Simulation summary

* Ta4Au (Fmmm): r²SCAN+SOC density of states within about 0.2 eV of the Fermi energy 0.911 states/eV per atom
* SrTiNiAs2 (I-4m2): GGA-PBEsol density of states within about 0.2 eV of the Fermi energy 0.231 states/eV per atom, Hill-averaged shear modulus GH 32.05 GPa, modulus of elasticity (Hill average) 83.75 GPa, elastic stiffness constant C11 130.7 GPa, elastic stiffness constant C12 55.32 GPa, elastic stiffness constant C13 51.59 GPa
* VZn2Al (P4/mmm): LDA density of states within about 0.2 eV of the Fermi energy 0.346 states/eV per atom, average electron speed at the Fermi level 4.292 10⁵ m/s
* Pt6InSi (P4/mmm): GGA-PBEsol density of states within about 0.2 eV of the Fermi energy 0.499 states/eV per atom, Hill-averaged shear modulus GH 68.54 GPa, modulus of elasticity (Hill average) 188.0 GPa, elastic stiffness constant C11 300.5 GPa, elastic stiffness constant C12 231.6 GPa, elastic stiffness constant C13 198.8 GPa
* Sr2Ir2AlSi (P4mm): GGA-PBEsol density of states within about 0.2 eV of the Fermi energy 0.487 states/eV per atom, Hill-averaged shear modulus GH 39.88 GPa, modulus of elasticity (Hill average) 94.65 GPa, elastic stiffness constant C11 165.6 GPa, elastic stiffness constant C12 50.31 GPa, elastic stiffness constant C13 23.61 GPa
* Mg3Y3Zn2Al (P-62m): LDA density of states within about 0.2 eV of the Fermi energy 0.606 states/eV per atom
* BaMn2Sn2 (I4/mmm), +0.75% shear strain between [100] and [001]: optB86b-vdW density of states within about 0.2 eV of the Fermi energy 0.395 states/eV per atom, largest single-site spin moment (m_max) 3.694 μ_B
* Pd2Ag2Al (I4/mmm): r²SCAN density of states within about 0.2 eV of the Fermi energy 0.248 states/eV per atom, polarization-averaged intraband plasma energy 6.812 eV, ab-plane unscreened plasma frequency 6.358 eV, bare c-axis plasma frequency ωp,c 7.639 eV, ⟨ρλ⟩ (orientational average) 12.34 10⁻¹⁶ Ω m², basal-plane ρλ 13.38 10⁻¹⁶ Ω m²
* Cu3Ni3Sn2 (Fmmm), -3% biaxial strain in the (100) plane: WC density of states within about 0.2 eV of the Fermi energy 0.512 states/eV per atom
* ZrIrRhIn (I-4m2): r²SCAN density of states within about 0.2 eV of the Fermi energy 0.253 states/eV per atom, average electron speed at the Fermi level 7.481 10⁵ m/s, polarization-averaged intraband plasma energy 4.798 eV, ab-plane unscreened plasma frequency 1.775 eV, bare c-axis plasma frequency ωp,c 7.923 eV, ⟨ρλ⟩ (orientational average) 16.94 10⁻¹⁶ Ω m²
* Ti3NiRh2 (P4/mmm): GGA-PBEsol density of states within about 0.2 eV of the Fermi energy 1.254 states/eV per atom, Hill-averaged shear modulus GH 47.58 GPa, modulus of elasticity (Hill average) 132.2 GPa, elastic stiffness constant C11 248.7 GPa, elastic stiffness constant C12 160.7 GPa, elastic stiffness constant C13 181.2 GPa
* BaCa2Al (P4/mmm), on the lattice of BaCa2Mg: r²SCAN+SOC (remark: doubtful) density of states within about 0.2 eV of the Fermi energy 1.091 states/eV per atom
* B2 RuAl, -3.6% uniaxial strain along [001], other dimensions held: GGA-PBEsol density of states within about 0.2 eV of the Fermi energy 0.730 states/eV per atom, average electron speed at the Fermi level 5.938 10⁵ m/s, polarization-averaged intraband plasma energy 8.154 eV, ab-plane unscreened plasma frequency 8.100 eV, bare c-axis plasma frequency ωp,c 8.261 eV, ⟨ρλ⟩ (orientational average) 5.390 10⁻¹⁶ Ω m²
* V3Nb (P4/mmm), on the lattice of V3W: WC density of states within about 0.2 eV of the Fermi energy 1.676 states/eV per atom, average electron speed at the Fermi level 3.618 10⁵ m/s
* FeCr2S4 (C2/m), at 12 GPa: HSE03 density of states within about 0.2 eV of the Fermi energy 0.206 states/eV per atom
* SrCu (R-3m): MS1 density of states within about 0.2 eV of the Fermi energy 0.560 states/eV per atom